At the r2SCAN+rVV10 level, tetragonal CdAs2 (cadmium diarsenide) [I4122, no. 98] (temp. 300 K) shows a median group velocity of heat-carrying phonons along the direction of lowest thermal conductivity of 1.5 km/s and a median relaxation time of heat-carrying phonons along the lowest-κ direction of 40 ps.
At the r²SCAN level, monoclinic V5Se4 [C2/m, no. 12] (temp. 600 K) shows a median speed of the phonons responsible for heat conduction along the easiest heat-flow direction of 2.2 km/s and a median relaxation time τ of the heat carriers in the direction of maximum thermal conductivity of 5.4 ps.
At the r2SCAN+rVV10 level, monoclinic LaBi3S6 [P21/m, no. 11] (temp. 600 K) shows a median group velocity of heat-carrying phonons along the direction of lowest thermal conductivity of 0.95 km/s and a median relaxation time of heat-carrying phonons along the lowest-κ direction of 9.5 ps.
According to r2SCAN+rVV10, Y4OsBr4 [C2/c] (at 600 K) has a median speed of the phonons responsible for heat conduction along the easiest heat-flow direction of 1.6 km/s and a median relaxation time τ of the heat carriers in the direction of maximum thermal conductivity of 4.4 ps.